## InGa4As2Sb3 in R3m, (11-20) surface, 8.5 Å film
PBEsol results
ionisation energy: 4.7 eV

## (001)-oriented BaCdO2 surface in Pnma, orthorhombic, slab thickness = 6.0 Å
HSE03 results
ionisation energy: 5.7 eV

## (110)-oriented FrK2As surface in Fm-3m, cubic, slab thickness = 11.7 Å
mBEEF results
ionisation energy: 2.4 eV

## GaSBr in Pmn21, sheet, 1 layer
HISS+SOC results
ionisation energy: 8.0 eV

## TlHfS2F in P21/m, (100) surface, 15.0 Å film
LDA results
ionisation energy: 6.1 eV

## BaTiF6, thin (11-20)-oriented layer, ≈7 Å thick, F → Br substitution at the outermost F sites
N12-SX results
ionisation energy: 7.9 eV

## (010)-oriented Al5NAs4 surface in Cm, monoclinic, slab thickness = 5.8 Å
LDA results
ionisation energy: 5.3 eV

## (001)-oriented EuH2 surface in Pnma, orthorhombic, slab thickness = 3.5 Å
r2SCAN results
ionisation energy: 2.4 eV

## (010)-oriented ordered In0.75Ga0.25P0.25As0.75 surface in Cm, monoclinic, slab thickness = 6.3 Å
PBEsol+D3 results
ionisation energy: 5.0 eV

## LiCN4H2O, boron replacing carbon in a sheet, site fraction 1/4
HSE06 results
ionisation energy: 5.6 eV

## (11-20)-oriented Na2Li2CaBi2 surface in R-3m, rhombohedral, slab thickness = 4.9 Å
HSE12 results
ionisation energy: 3.5 eV

## ordered InTe0.5S0.5, isolated sheet
TASK results
remark: doubtful
ionisation energy: 6.0 eV

## Sc6ReO12 in R-3, (11-20) surface, 9.2 Å film
HISS results
ionisation energy: 4.5 eV

## (010)-oriented ordered Hg0.4Zn0.6Te surface in Cm, monoclinic, slab thickness = 6.6 Å
LDA results
ionisation energy: 5.3 eV

## (010)-oriented ordered Bi2S2.5Se0.5 surface in C2/m, monoclinic, slab thickness = 8.1 Å
MS1 results
ionisation energy: 5.5 eV

## ZrTeS4, niobium replacing tellurium in a sheet, site fraction 1/6
HSEsol results
remark: doubtful
ionisation energy: 6.0 eV